* isolated Mo adatom on W(110) whose top layer contains Mg at a fraction of 1/4: transition-state theory on PBEsol with r2SCAN+rVV10's prefactor (remark: not checked against measurements; the added element's arrangement is assumed) rate per path of hopping in the easiest direction (25 °C) 1.7e-27 s⁻¹, rate per path of hopping in the easiest direction (100 °C) 1.8e-19 s⁻¹, rate per path of hopping in the easiest direction (250 °C) 2.6e-10 s⁻¹, rate per path of hopping in the easiest direction (400 °C) 3.2e-05 s⁻¹
* a single Zn adatom on one layer of pseudomorphic Zn on Cu(100): transition-state theory on RPBE with r2SCAN+rVV10's prefactor (remark: not checked against measurements; the added element's arrangement is assumed; only a scale, as the barrier is under 3 kT) rate per path of hopping in the easiest direction (250 °C) 4.2e+11 s⁻¹, rate per path of hopping in the easiest direction (400 °C) 6.9e+11 s⁻¹
* isolated iridium adatom on the (110) surface of tantalum subjected to 1.5% tensile biaxial strain: transition-state theory on PBEsol with r2SCAN+rVV10's prefactor (remark: not checked against measurements) rate per path of hopping in the easiest direction (25 °C) 0.012 s⁻¹, rate per path of hopping in the easiest direction (100 °C) 7.8 s⁻¹, rate per path of hopping in the easiest direction (250 °C) 12000 s⁻¹, rate per path of hopping in the easiest direction (400 °C) 740000 s⁻¹
* isolated manganese adatom on Ru(0001) at full hydrogen coverage of the fcc hollows: transition-state theory on r2SCAN+rVV10 (remark: this method missed its lab check on barriers) rate per path of hopping in the easiest direction (25 °C) 1.2e+08 s⁻¹, rate per path of hopping in the easiest direction (100 °C) 9.2e+08 s⁻¹, rate per path of hopping in the easiest direction (250 °C) 9.8e+09 s⁻¹, rate per path of hopping in the easiest direction (400 °C) 3.7e+10 s⁻¹
* a single Mo adatom on Mo(110) with Cr in a quarter of its top layer: transition-state theory on RPBE with PBEsol's prefactor (remark: not checked against measurements; the added element's arrangement is assumed) rate per path of hopping in the easiest direction (25 °C) 0.00012 s⁻¹, rate per path of hopping in the easiest direction (100 °C) 0.22 s⁻¹, rate per path of hopping in the easiest direction (250 °C) 1100 s⁻¹, rate per path of hopping in the easiest direction (400 °C) 130000 s⁻¹
* lone ruthenium adatom on a pseudomorphic Cu monolayer film on Co(0001): transition-state theory on RPBE (remark: not checked against measurements; the added element's arrangement is assumed; only a scale, as the barrier is under 3 kT) rate per path of hopping in the easiest direction (25 °C) 6.9e+11 s⁻¹, rate per path of hopping in the easiest direction (100 °C) 8e+11 s⁻¹, rate per path of hopping in the easiest direction (250 °C) 9.6e+11 s⁻¹, rate per path of hopping in the easiest direction (400 °C) 1.1e+12 s⁻¹